SrRuO3 (space group Pnma); r²SCAN; area-weighted mean surface energy from the Wulff construction 1.09 J m⁻²; equilibrium crystal shape (ECS) elongation 1.06; nanoparticle formation energy (size 5 nm) -1.911 eV atom⁻¹
Zn2Al intermetallic (space group P-3m1, #164), face: (0 0 1); r2SCAN+rVV10; area-weighted mean surface energy from the Wulff construction 0.92 J m⁻²; flatness of the minimum-surface-energy crystal shape 1; equilibrium crystal shape (ECS) elongation 1.05; ECS sphericity 0.90; nanoparticle formation energy (size 5 nm) 0.138 eV atom⁻¹; area fraction of {0001} facets in the Wulff shape 20 %
nickel cobalt telluride (Ni3CoTe8) (space group P-3m1, #164); r2SCAN+rVV10; area-weighted mean surface energy from the Wulff construction 0.49 J m⁻²; fraction of the Wulff shape covered by the predominant {hkl} family 36 %; flatness of the minimum-surface-energy crystal shape 2.03; equilibrium crystal shape (ECS) elongation 1; ECS sphericity 0.86; nanoparticle formation energy (size 5 nm) -0.128 eV atom⁻¹
scandium germanide (Sc13Ge16) (space group Cmcm, #63); r²SCAN (remark: with most of the surface rearranged); area-weighted mean surface energy from the Wulff construction 0.61 J m⁻²; fraction of the Wulff shape covered by the predominant {hkl} family 62 %; flatness of the minimum-surface-energy crystal shape 2.98; equilibrium crystal shape (ECS) elongation 1.17; ECS sphericity 0.71; nanoparticle formation energy (size 5 nm) -0.649 eV atom⁻¹
Na3Ga3SiSe8 (space group P4/nbm, #125); r²SCAN; area-weighted mean surface energy from the Wulff construction 0.22 J m⁻²; fraction of the Wulff shape covered by the predominant {hkl} family 53 %; flatness of the minimum-surface-energy crystal shape 1; equilibrium crystal shape (ECS) elongation 3.46; ECS sphericity 0.78; nanoparticle formation energy (size 5 nm) -0.869 eV atom⁻¹
Ta3Ir (space group Pm-3n); PBEsol; area-weighted mean surface energy from the Wulff construction 3.22 J m⁻²; flatness of the minimum-surface-energy crystal shape 1; equilibrium crystal shape (ECS) elongation 1; ECS sphericity 0.98; nanoparticle formation energy (size 5 nm) -0.073 eV atom⁻¹
KTi20O8N16 (space group P-3m1, #164); r²SCAN; area-weighted mean surface energy from the Wulff construction 0.53 J m⁻²; fraction of the Wulff shape covered by the predominant {hkl} family 69 %; flatness of the minimum-surface-energy crystal shape 5.02; equilibrium crystal shape (ECS) elongation 1; ECS sphericity 0.60; nanoparticle formation energy (size 5 nm) -2.200 eV atom⁻¹
Ru10Ir17 intermetallic (space group F-43m, #216); PBEsol; area-weighted mean surface energy from the Wulff construction 2.75 J m⁻²; flatness of the minimum-surface-energy crystal shape 1; equilibrium crystal shape (ECS) elongation 1; nanoparticle formation energy (size 5 nm) 0.302 eV atom⁻¹
ThCo3 intermetallic (space group R-3m, #166); r²SCAN; area-weighted mean surface energy from the Wulff construction 1.56 J m⁻²; fraction of the Wulff shape covered by the predominant {hkl} family 22 %; flatness of the minimum-surface-energy crystal shape 1.2; equilibrium crystal shape (ECS) elongation 1; ECS sphericity 0.95; nanoparticle formation energy (size 5 nm) 0.142 eV atom⁻¹
tantalum oxide (Ta4O5) (space group Cmmm, #65); r²SCAN; area-weighted mean surface energy from the Wulff construction 1.30 J m⁻²; fraction of the Wulff shape covered by the predominant {hkl} family 52 %; flatness of the minimum-surface-energy crystal shape 2.09; equilibrium crystal shape (ECS) elongation 1.23; ECS sphericity 0.80; nanoparticle formation energy (size 5 nm) -2.232 eV atom⁻¹
PrC12Br2 (space group Imma); r2SCAN+rVV10 (remark: with most of the surface rearranged); area-weighted mean surface energy from the Wulff construction 0.47 J m⁻²; fraction of the Wulff shape covered by the predominant {hkl} family 69 %; flatness of the minimum-surface-energy crystal shape 7.37; equilibrium crystal shape (ECS) elongation 1.63; ECS sphericity 0.45
cesium calcium lanthanum telluride (Cs4Ca4La10Te15) (space group P-3m1, #164); r2SCAN+rVV10; area-weighted mean surface energy from the Wulff construction 0.31 J m⁻²; fraction of the Wulff shape covered by the predominant {hkl} family 71 %; equilibrium crystal shape (ECS) elongation 1
Sc7Si6S (space group Pmmn, #59); r²SCAN; area-weighted mean surface energy from the Wulff construction 0.93 J m⁻²; fraction of the Wulff shape covered by the predominant {hkl} family 45 %; flatness of the minimum-surface-energy crystal shape 1.8; equilibrium crystal shape (ECS) elongation 1.12; ECS sphericity 0.81; nanoparticle formation energy (size 5 nm) -0.892 eV atom⁻¹
hafnium zirconium nitride (Hf4Zr9N14) (space group P-3m1, #164); r²SCAN; area-weighted mean surface energy from the Wulff construction 0.58 J m⁻²; fraction of the Wulff shape covered by the predominant {hkl} family 79 %; flatness of the minimum-surface-energy crystal shape 6.9; equilibrium crystal shape (ECS) elongation 1; ECS sphericity 0.52; nanoparticle formation energy (size 5 nm) -1.772 eV atom⁻¹
Na3Mg2Nb9Ru2 intermetallic (space group P4/mmm, #123); r²SCAN; area-weighted mean surface energy from the Wulff construction 0.60 J m⁻²; fraction of the Wulff shape covered by the predominant {hkl} family 72 %; flatness of the minimum-surface-energy crystal shape 4.95; equilibrium crystal shape (ECS) elongation 1; ECS sphericity 0.61; nanoparticle formation energy (size 5 nm) 0.088 eV atom⁻¹
Y2O2(O2) (space group C2/m); r2SCAN+rVV10; area-weighted mean surface energy from the Wulff construction 1.21 J m⁻²; fraction of the Wulff shape covered by the predominant {hkl} family 55 %; flatness of the minimum-surface-energy crystal shape 1.03; equilibrium crystal shape (ECS) elongation 1.11; ECS sphericity 0.85; nanoparticle formation energy (size 5 nm) -3.160 eV atom⁻¹